Calculated properties

With rev-vdW-DF2, we obtain for the band of the umbrella of CH3 bonded to O (2 modes per cell) at the reacting site after the step O-Hf(OMe)3* → O-HfH(OMe)2* + H2C=O (earlier: Hf(OMe)4 monomer binds at O-H and loses OMe as MeOH) on hydroxylated α-cristobalite SiO₂(101) (single silanols, 4.9 OH/nm²) (A_cell = 1.6 nm²) (remark: such values missed their lab check in r2SCAN+rVV10; the product may have lower forms) an ω_harm (intensity-weighted mean) of 1424 cm^-1.